First-principles data

* clean Cu(111), reaction Si(NCO)4 → Si(NCO)3* + NCO* at a full inhibitor layer of butanethiol (bound by BuSH → C4H9S* + ½ H2; 6.1 per nm²), less one molecule per cell,, 1.48 nm² periodic slab model: optB88-vdW//r2SCAN+rVV10 (remark: not checked against measurements) reaction energy to the adsorbed products, relative to the separated reactants 1.23 eV
* TiN(111), with a full layer of NH in the places of the next N, reaction Ru(tmm)(CO)3 → Ru(tmm)(CO)2* + CO (Ru(tmm)(CO)3 = tricarbonyl(trimethylenemethane)ruthenium), 0.93 nm² cell, gas at 10 Pa: transition-state theory on rev-vdW-DF2//r2SCAN+rVV10 (remark: this method missed its lab check on sticking probabilities; a product has no bond to the surface, and might desorb) log10 of the site-normalised net rate (s⁻¹) at 150 °C, parallel reactions not considered -14.4, log10 of the site-normalised net rate (s⁻¹) at 250 °C, parallel reactions not considered -11.4, log10 of the site-normalised net rate (s⁻¹) at 350 °C, parallel reactions not considered -9.4, log10 of the site-normalised net rate (s⁻¹) at 450 °C, parallel reactions not considered -7.9
* clean Ru(0001), reaction C7H18NSi* + H2O → SiMe3(NEt2) + OH* at a full inhibitor layer of (diethylamino)trimethylsilane (bound by SiMe3(NEt2) → SiC7H18N* + ½ H2; 1.9 per nm²), 1.57 nm² periodic slab model: optB88-vdW//r2SCAN+rVV10 (remark: r2SCAN+rVV10 missed its lab check on layers' densities and losses; includes a rearrangement of the surface) Ea from the adsorbed state 0.79 eV
* OH-terminated amorphous HfO2 (6.7 OH nm⁻²), reaction O-H* + Mo(NMe2)4 → O-Mo(NMe2)3* + HNMe2 (Mo(NMe2)4 = tetrakis(dimethylamido)molybdenum), 1.19 nm² periodic slab model: rev-vdW-DF2//r2SCAN+rVV10 (remark: not checked against measurements; one patch of a glass that a learned potential made) reaction energy from the separated reactants to the separated products -0.79 eV
* clean W(110), reaction SiH3(NiPr2) → SiH3* + NiPr2* (SiH3(NiPr2) = (diisopropylamino)silane) at a full inhibitor layer of butanethiol (bound by BuSH → C4H9S* + ½ H2; 6.1 per nm²), A = 1.48 nm², P = 10 Pa: transition-state theory on optB88-vdW//r2SCAN+rVV10 (remark: not checked against measurements; from a constrained structure, not a true saddle; the final products' energy is unknown; the inhibitors move aside, over an unknown barrier; with estimated vibrations) log10 of the site-normalised net rate (s⁻¹) at 150 °C, parallel reactions not considered -84.9, log10 of the site-normalised net rate (s⁻¹) at 250 °C, parallel reactions not considered -69.0, log10 of the site-normalised net rate (s⁻¹) at 350 °C, parallel reactions not considered -58.2
* OH-terminated amorphous SiO2 (4.1 OH nm⁻²), reaction Si(OH)(OtBu)3 → C12H27O4Si* + H* (by O-H scission, and then H2O leaves to the gas; Si(OH)(OtBu)3 = tris(tert-butoxy)(hydroxy)silane) at a full inhibitor layer of (dimethylamino)trimethylsilane (bound by SiMe3(NMe2) + H* → SiC3H9* + C2H7N; 2.8 per nm²), A = 1.45 nm², P = 10 Pa: transition-state theory on rev-vdW-DF2//r2SCAN+rVV10 (remark: not checked against measurements; a higher saddle may lie on the way; an unconfirmed saddle; one patch of a glass that a learned potential made; the slab has a lower form; with estimated vibrations) log10 of the site-normalised net rate (s⁻¹) at 150 °C, parallel reactions not considered -33.5, log10 of the site-normalised net rate (s⁻¹) at 250 °C, parallel reactions not considered -27.8, log10 of the site-normalised net rate (s⁻¹) at 350 °C, parallel reactions not considered -23.9